Computed values

an isolated pair of neutral Be and Au atoms, lowest electronic state found, head-on collision, by centre-of-mass energy
functional: scalar-relativistic CCSD(T)
remark: not checked against measurements
distance of closest approach r0 at E = 1 eV: 1.552 Å
distance of closest approach r0 at E = 3 eV: 1.459 Å
distance of closest approach r0 at E = 10 eV: 1.280 Å
distance of closest approach r0 at E = 30 eV: 1.065 Å
distance of closest approach r0 at E = 100 eV: 0.820 Å
distance of closest approach r0 at E = 300 eV: 0.598 Å

bare Cu(111), ordered monolayer of the carboxylic acid C5H10O2 (R-COOH → RCOO* + ½ H2, R = butyl)
functional: BEEF-vdW on rev-vdW-DF2 geometries
remark: this kind of calculation missed its lab check
energetically most favorable coverage on a per-molecule basis (out of 3.64, 4.55 and 5.21): 4.55 molecules/nm²

rutile GeO2 in P42/mnm, B migration by the interstitial mechanism, path: the lowest for long-range travel along one line, charge +3
functional: r2SCAN meta-GGA
remark: not checked against measurements
lowest eigenvalue of the saddle-point elastic dipole tensor relative to the orientation-averaged ground state (positive for lattice expansion): -3.3 eV
ΔP2 (ΔP1 ≤ ΔP2 ≤ ΔP3), principal values of the saddle-point elastic dipole minus the orientation-averaged ground-state dipole, positive = expansive: -1.9 eV
highest principal value of the activation elastic dipole tensor (saddle point minus orientation-averaged ground state, positive for expansion): 9.8 eV

gas-phase addition reaction of WOF₄ with H₂O giving W(OH)₂F₄
functional: ωB97X-D3(BJ)
ΔSr(T = 298 K, P = 1 bar): -128.1 J/(mol K)
ZPE correction to ΔH_rxn: 5.2 kJ/mol

amorphous SiO2, reaction Si-O + H2 → Si-H + H-O of one molecule with one Si-O bond, at one 1.63 Å bond picked as typical, with the attacked Si bonded to 4 O, and the leaving O to 2 Si at an angle of 142° to the bond, at the transition state
functional: r2SCAN+rVV10
remark: a learned potential made the glass
Bader charge on the attacked Si atom: 3.21 e
AIM charge on the departing oxygen atom: -1.54 e
AIM charge on the attacking hydrogen atom from the reactant molecule: -0.62 e
atoms-in-molecules (AIM) net charge of the transferred hydrogen: 0.60 e

the gas-phase dissociative ionization e⁻ + AlMeI2 → AlI2⁺ + CH3 + 2 e⁻
functional: CCSD(T)//ωB97X-D3(BJ)
remark: not checked against measurements
0 K thermochemical threshold energy: 10.56 eV

SiH adsorbed on Si-terminated IrSi(011) (axes b < a < c)
functional: r2SCAN+rVV10//rev-vdW-DF2
remark: the same calculation in rev-vdW-DF2 missed its lab check
E_f (vs. SiH₄(g), H₂(g)): -1.04 eV

amorphous In-Ga-Zn oxide (In:Ga:Zn = 5:1:3), H atom (of a hydroxyl; nearest O at 0.983 and 1.89 Å; its O has Zn at 2.09 Å (which has 4 O), Zn at 2.10 Å (4 O), In at 2.21 Å (5 O)) at an O vacancy holding two H (charge +2; as one H on metal and a hydroxyl; the missing O was bonded to 3 In and 1 Ga; nearest metals Ga at 1.8 Å, In at 2.3 Å, In at 2.3 Å, In at 2.3 Å and In at 3.5 Å)
functional: HSE06 on r2SCAN geometries
remark: such values missed their lab check, which had only other elements; a learned potential made the glass
²H QCC (C_Q): 0.242 MHz
η (EFG): 0.04